First-principles data

Task: estimate the scalar-relativistic LDA result for a single gas-phase pair of neutral Cl and Co atoms (most stable electronic state found, E = 0 for the dissociated atoms) (remark: not checked against measurements).
Answer: two-body interaction energy at 1.1 Å separation 32.52 eV, two-body interaction energy at 1.2 Å separation 18.76 eV, two-body interaction energy at 1.3 Å separation 9.817 eV, two-body interaction energy at 1.4 Å separation 3.982 eV, two-body interaction energy at 1.5 Å separation 0.243 eV and two-body interaction energy at 1.6 Å separation -2.077 eV

Task: estimate the scalar-relativistic MP2 result for an isolated pair of neutral Ir and Pb atoms (lowest electronic state found, relative to the separate atoms) (remark: not checked against measurements; lacks spin-orbit coupling, which matters here).
Answer: two-body interaction energy at 1.2 Å separation 155.3 eV, two-body interaction energy at 1.3 Å separation 100.2 eV, two-body interaction energy at 1.4 Å separation 64.46 eV, two-body interaction energy at 1.5 Å separation 40.11 eV, two-body interaction energy at 1.6 Å separation 24.20 eV and two-body interaction energy at 1.8 Å separation 6.732 eV